Calculated properties

Task: estimate the r2SCAN+rVV10 result for the band of the antisymmetric C-H stretch of CH3 bonded to Si (6 modes per cell) at the reacting site before the step O-SiMe3* + BCl3 → O-BCl2* + SiMe3Cl (earlier: SiMe3(NMe2) binds at O-H and loses NMe2 as HNMe2) on Q³ α-cristobalite SiO2(101) surface (4.9 SiOH nm⁻²) (1.6 nm² cell) (remark: not checked against measurements).
Answer: out-of-plane IR intensity per cell 17 km/mol